Relaxed structures from a DFT study of P on Si's site next to interstitial H in ZrSiO4 (I41/amd)

They can include metastable forms, forms that only their symmetry keeps from distorting, and reference structures, such as a clean host or a free molecule. Many lattices were held, and may come from another functional. Learned potentials proposed many of the starting structures, and made any amorphous part.

A supercell with the defect (1 H, 64 O, 1 P, 15 Si and 16 Zr atoms), relaxed in r2SCAN:
97
Lattice="6.6228 6.6228 5.988 -6.6228 -6.6228 5.988 6.6228 -6.6228 -5.988" pbc="T T T"
O 6.618 -6.187 -4.809
Si 6.594 -4.967 -3.738
O 5.364 -4.967 -2.678
O 7.807 -4.967 -2.655
Zr 3.245 -4.967 -2.292
O 3.32 -9.491 -1.823
O 3.302 -7.054 -1.826
O 3.302 -2.88 -1.826
O 9.941 -2.879 -1.819
O 6.621 -2.871 -1.169
Si 3.319 -8.275 -0.75
Zr 6.589 -4.967 -0.752
Si 3.32 -1.659 -0.75
Si 9.947 -1.657 -0.75
O 2.091 -4.967 -0.368
O 4.518 -4.967 -0.339
O 2.102 -8.282 0.325
O 4.541 -8.291 0.324
O 2.102 -1.652 0.325
O 8.725 -1.669 0.319
O 11.16 -1.656 0.327
O 4.541 -1.644 0.324
Zr 0.007 -8.281 0.749
Si 3.3 -4.967 0.727
Zr 0.007 -1.653 0.749
Zr 6.643 -1.663 0.76
O -0.005 -10.37 1.179
O 0.01 -6.19 1.176
O 6.611 -6.185 1.173
O 0.01 -3.744 1.176
O 6.611 -3.749 1.174
O 6.829 0.425 1.221
H 5.175 1.662 1.522
O 3.299 -6.186 1.803
O 3.299 -3.748 1.803
O 3.279 0.436 1.831
O 9.914 0.437 1.809
Zr 3.314 -8.281 2.243
Si 0.002 -4.967 2.237
Si 6.622 -4.967 2.247
Zr 3.314 -1.653 2.243
Zr 9.938 -1.661 2.247
P 6.405 1.657 2.165
O -1.216 -8.273 2.676
O 1.224 -8.274 2.677
O -1.216 -1.66 2.676
O 1.224 -1.659 2.677
O 7.853 -1.701 2.678
O 5.418 -1.62 2.668
O 7.694 1.656 3.22
O -1.211 -4.967 3.309
O 1.221 -4.967 3.313
O 5.401 -4.967 3.315
O 7.837 -4.967 3.322
O 5.446 1.653 3.481
Si 0.003 -8.275 3.747
Zr -3.315 -4.967 3.743
Zr 3.325 -4.967 3.731
Si 0.003 -1.659 3.747
Si 6.635 -1.658 3.748
Zr 3.267 1.656 3.764
O -3.302 -7.065 4.165
O 3.328 -7.064 4.159
O 3.328 -2.87 4.159
O 3.318 -0.432 4.17
O 0.009 -7.055 4.825
O 0.009 -2.879 4.825
O 6.613 -2.882 4.816
O 6.649 -0.451 4.831
O -0.002 -0.44 4.82
O 6.648 3.762 4.83
Zr 0.032 -4.967 5.204
Zr 6.633 -4.967 5.248
Si 3.324 -1.654 5.238
Zr 6.623 1.655 5.25
O -2.104 -4.966 5.597
O 2.112 -4.967 5.618
O -4.52 -4.967 5.672
O 4.536 -4.967 5.667
O 2.072 1.656 5.669
O 4.511 1.657 5.685
O 4.537 -1.656 6.315
O 2.102 -1.642 6.307
Si -3.283 -4.967 6.738
Si 3.302 -4.967 6.722
Zr 0.021 -1.648 6.748
Si 3.292 1.656 6.745
O 0.212 -3.736 7.209
O -3.346 -3.747 7.82
O 3.291 -3.748 7.797
O 3.298 0.436 7.815
O 3.298 2.875 7.815
Zr 3.315 -1.65 8.235
O -1.205 -1.691 8.656
O 1.231 -1.609 8.666
Si 0.012 -1.653 9.736
O -0.011 -0.43 10.804

A supercell with the defect (1 H, 64 O, 1 P, 15 Si and 16 Zr atoms), relaxed in HSE06:
97
Lattice="6.6228 6.6228 5.988 -6.6228 -6.6228 5.988 6.6228 -6.6228 -5.988" pbc="T T T"
O 6.617 -6.184 -4.813
Si 6.594 -4.967 -3.739
O 5.368 -4.967 -2.674
O 7.803 -4.967 -2.651
Zr 3.246 -4.967 -2.293
O 3.321 -9.488 -1.827
O 3.303 -7.057 -1.83
O 3.303 -2.877 -1.83
O 9.94 -2.876 -1.822
O 6.621 -2.867 -1.164
Zr 6.587 -4.967 -0.752
Si 3.321 -8.275 -0.75
Si 3.321 -1.66 -0.75
Si 9.947 -1.657 -0.75
O 2.092 -4.966 -0.374
O 4.514 -4.967 -0.343
O 2.106 -8.281 0.33
O 4.539 -8.289 0.329
O 2.106 -1.653 0.329
O 8.729 -1.668 0.323
O 11.158 -1.655 0.331
O 4.539 -1.646 0.329
Zr 0.009 -8.281 0.749
Si 3.299 -4.967 0.726
Zr 0.008 -1.654 0.749
Zr 6.646 -1.665 0.762
O -0.005 -10.374 1.175
O 0.008 -6.187 1.171
O 6.613 -6.182 1.17
O 6.613 -3.752 1.17
O 0.008 -3.748 1.171
O 6.822 0.428 1.218
H 5.171 1.662 1.526
O 3.298 -6.182 1.807
O 3.298 -3.752 1.807
O 3.279 0.439 1.835
O 9.915 0.441 1.814
Zr 3.314 -8.281 2.242
Si 0.001 -4.967 2.236
Si 6.622 -4.967 2.248
Zr 3.314 -1.652 2.242
Zr 9.939 -1.661 2.247
P 6.404 1.657 2.165
O -1.212 -8.273 2.672
O 1.221 -8.274 2.672
O -1.212 -1.66 2.672
O 1.221 -1.659 2.672
O 7.851 -1.699 2.674
O 5.422 -1.625 2.664
O 7.687 1.657 3.222
O -1.207 -4.967 3.313
O 1.217 -4.967 3.317
O 5.404 -4.967 3.318
O 7.834 -4.967 3.326
O 5.448 1.654 3.483
Si 0.004 -8.275 3.748
Zr -3.315 -4.967 3.745
Zr 3.326 -4.967 3.73
Si 0.004 -1.659 3.747
Si 6.635 -1.659 3.749
Zr 3.266 1.656 3.765
O -3.301 -7.069 4.161
O 3.328 -7.068 4.154
O 3.328 -2.867 4.155
O 3.317 -0.436 4.165
O 0.009 -7.057 4.829
O 0.009 -2.877 4.828
O 6.616 -2.879 4.821
O 6.648 -0.455 4.835
O -0.001 -0.443 4.824
O 6.647 3.766 4.834
Zr 0.032 -4.967 5.201
Zr 6.633 -4.967 5.249
Si 3.324 -1.654 5.238
Zr 6.621 1.656 5.247
O -2.106 -4.966 5.595
O 2.115 -4.967 5.613
O -4.517 -4.967 5.667
O 4.532 -4.967 5.662
O 2.074 1.656 5.665
O 4.506 1.656 5.681
O 4.535 -1.656 6.319
O 2.106 -1.643 6.311
Si -3.283 -4.966 6.739
Si 3.301 -4.967 6.722
Zr 0.024 -1.647 6.749
Si 3.291 1.656 6.745
O 0.205 -3.738 7.205
O 3.292 -3.752 7.802
O -3.346 -3.749 7.824
O 3.298 0.44 7.82
O 3.298 2.872 7.82
Zr 3.317 -1.65 8.235
O -1.2 -1.687 8.652
O 1.229 -1.611 8.662
Si 0.013 -1.652 9.737
O -0.008 -0.432 10.809

A supercell with the defect (1 H, 64 O, 1 P, 15 Si and 16 Zr atoms), relaxed in PBEsol:
97
Lattice="6.6228 6.6228 5.988 -6.6228 -6.6228 5.988 6.6228 -6.6228 -5.988" pbc="T T T"
O 6.619 -6.189 -4.82
Si 6.594 -4.967 -3.738
O 5.36 -4.967 -2.667
O 7.808 -4.967 -2.643
Zr 3.245 -4.967 -2.292
O 3.321 -9.494 -1.835
O 3.302 -7.051 -1.837
O 3.302 -2.883 -1.837
O 9.942 -2.881 -1.829
O 6.62 -2.873 -1.157
Si 3.319 -8.275 -0.75
Zr 6.591 -4.967 -0.751
Si 3.319 -1.659 -0.75
Si 9.947 -1.657 -0.749
O 2.087 -4.967 -0.38
O 4.519 -4.967 -0.351
O 2.099 -8.281 0.337
O 4.543 -8.292 0.336
O 2.099 -1.653 0.337
O 8.723 -1.67 0.33
O 11.163 -1.655 0.339
O 4.543 -1.643 0.336
Zr 0.008 -8.281 0.75
Si 3.3 -4.967 0.727
Zr 0.008 -1.653 0.75
Zr 6.643 -1.662 0.76
O -0.004 -10.367 1.168
O 0.01 -6.193 1.165
O 6.613 -6.188 1.162
O 0.01 -3.741 1.166
O 6.613 -3.746 1.163
O 6.832 0.424 1.207
H 5.152 1.661 1.514
O 3.299 -6.188 1.814
O 3.299 -3.746 1.814
O 3.272 0.433 1.845
O 9.915 0.435 1.82
Zr 3.314 -8.281 2.244
Si 0.003 -4.967 2.239
Si 6.623 -4.967 2.247
Zr 3.314 -1.653 2.244
Zr 9.938 -1.66 2.246
P 6.405 1.657 2.166
O -1.218 -8.273 2.665
O 1.226 -8.274 2.666
O -1.219 -1.66 2.665
O 1.226 -1.659 2.666
O 7.856 -1.7 2.667
O 5.415 -1.619 2.657
O 7.695 1.656 3.228
O -1.213 -4.967 3.321
O 1.224 -4.967 3.325
O 5.4 -4.967 3.326
O 7.841 -4.967 3.333
O 5.441 1.653 3.489
Si 0.003 -8.275 3.748
Zr -3.314 -4.967 3.742
Zr 3.326 -4.967 3.731
Si 0.003 -1.659 3.748
Si 6.635 -1.658 3.749
Zr 3.267 1.656 3.763
O 3.328 -7.061 4.148
O 3.328 -2.873 4.148
O -3.302 -7.063 4.153
O 3.319 -0.43 4.159
O 0.008 -7.052 4.837
O 0.009 -2.882 4.837
O 6.614 -2.884 4.828
O -0.003 -0.438 4.831
O 6.649 -0.447 4.842
O 6.648 3.758 4.841
Zr 0.032 -4.967 5.207
Zr 6.636 -4.967 5.249
Si 3.324 -1.654 5.239
Zr 6.623 1.656 5.253
O -2.098 -4.966 5.585
O 2.111 -4.967 5.607
O -4.519 -4.967 5.661
O 4.54 -4.967 5.656
O 2.07 1.656 5.658
O 4.514 1.656 5.673
O 4.541 -1.657 6.327
O 2.1 -1.641 6.318
Si -3.277 -4.967 6.74
Si 3.303 -4.967 6.722
Zr 0.02 -1.649 6.748
Si 3.293 1.656 6.745
O 0.214 -3.735 7.195
O -3.352 -3.743 7.833
O 3.292 -3.745 7.808
O 3.299 0.434 7.826
O 3.299 2.878 7.826
Zr 3.315 -1.651 8.234
O -1.207 -1.692 8.645
O 1.233 -1.61 8.655
Si 0.012 -1.654 9.737
O -0.009 -0.427 10.816

A supercell with the defect (1 H, 64 O, 1 P, 15 Si and 16 Zr atoms), relaxed in RPBE:
97
Lattice="6.6228 6.6228 5.988 -6.6228 -6.6228 5.988 6.6228 -6.6228 -5.988" pbc="T T T"
O 6.619 -6.193 -4.81
Si 6.591 -4.967 -3.738
O 5.353 -4.967 -2.677
O 7.81 -4.968 -2.652
Zr 3.238 -4.967 -2.292
O 3.321 -9.498 -1.826
O 3.302 -7.047 -1.827
O 3.302 -2.887 -1.827
O 9.943 -2.886 -1.821
O 6.619 -2.878 -1.167
Si 3.32 -8.275 -0.75
Zr 6.586 -4.967 -0.753
Si 3.32 -1.659 -0.75
Si 9.948 -1.657 -0.75
O 2.083 -4.967 -0.369
O 4.522 -4.967 -0.342
O 2.096 -8.282 0.327
O 4.548 -8.294 0.327
O 2.096 -1.651 0.327
O 8.718 -1.671 0.319
O 11.167 -1.656 0.33
O 4.548 -1.641 0.327
Zr 0.009 -8.282 0.75
Si 3.3 -4.967 0.727
Zr 0.008 -1.653 0.75
Zr 6.643 -1.663 0.76
O -0.004 -10.363 1.178
O 0.009 -6.197 1.175
O 6.608 -6.192 1.172
O 0.009 -3.737 1.175
O 6.608 -3.742 1.172
O 6.841 0.419 1.217
H 5.165 1.661 1.512
O 3.3 -6.192 1.805
O 3.3 -3.741 1.805
O 3.274 0.429 1.834
O 9.912 0.431 1.811
Zr 3.315 -8.281 2.243
Si 0.002 -4.967 2.238
Si 6.622 -4.967 2.247
Zr 3.315 -1.653 2.243
Zr 9.938 -1.66 2.247
P 6.403 1.657 2.165
O -1.222 -8.274 2.674
O 1.231 -8.274 2.676
O -1.222 -1.66 2.674
O 1.231 -1.659 2.676
O 7.86 -1.705 2.677
O 5.412 -1.615 2.666
O 7.7 1.656 3.229
O -1.218 -4.967 3.31
O 1.228 -4.967 3.315
O 5.396 -4.967 3.318
O 7.844 -4.967 3.323
O 5.437 1.653 3.485
Si 0.002 -8.275 3.748
Zr -3.315 -4.967 3.741
Zr 3.328 -4.967 3.731
Si 0.003 -1.659 3.748
Si 6.635 -1.658 3.749
Zr 3.264 1.656 3.763
O -3.301 -7.058 4.163
O 3.331 -7.058 4.157
O 3.33 -2.876 4.157
O 3.32 -0.425 4.167
O 0.007 -7.048 4.828
O 0.007 -2.886 4.827
O 6.61 -2.889 4.818
O -0.004 -0.434 4.821
O 6.652 -0.445 4.834
O 6.651 3.755 4.834
Zr 0.033 -4.967 5.204
Zr 6.636 -4.967 5.249
Si 3.325 -1.654 5.238
Zr 6.622 1.655 5.255
O -2.095 -4.966 5.592
O 2.109 -4.967 5.613
O -4.524 -4.967 5.669
O 4.546 -4.967 5.667
O 2.063 1.656 5.667
O 4.517 1.656 5.684
O 4.545 -1.656 6.318
O 2.096 -1.64 6.307
Si -3.278 -4.967 6.738
Si 3.304 -4.967 6.722
Zr 0.021 -1.648 6.748
Si 3.29 1.656 6.744
O 0.222 -3.729 7.205
O -3.351 -3.74 7.822
O 3.289 -3.741 7.799
O 3.298 0.43 7.816
O 3.297 2.882 7.816
Zr 3.316 -1.65 8.235
O -1.211 -1.697 8.653
O 1.238 -1.605 8.665
Si 0.012 -1.653 9.737
O -0.013 -0.423 10.806
